formula; case; theory; remark; core-level O 1s binding-energy shift (relative to its element's mean in the defect-free film) [eV]
glassy InGaZnO4; "O atom (of a hydroxyl; neighbours Ga at 2.01 Å (which has 5 O), Zn at 2.01 Å (4 O), Zn at 2.10 Å (5 O); H at 0.971 Å; 0.97 Å from the defect) at interstitial H (charge +1; as a hydroxyl; nearest metals Ga at 2.4 Å, Zn at 2.4 Å, Zn at 2.5 Å, Zn at 2.8 Å and Ga at 2.9 Å)"; HSE06 ΔSCF on r2SCAN geometries; "a learned potential made the glass; without the cell's charged background, about 0.2 eV higher per unit of positive charge"; 1.49